Simulation summary

| Compound | Space group | Theory | ΔE_mix vs. Im-3m Mo and Im-3m W [meV atom⁻¹] |
|---|---|---|---|
| MoW3 | Fm-3m | EAM (force field) | 9.308 |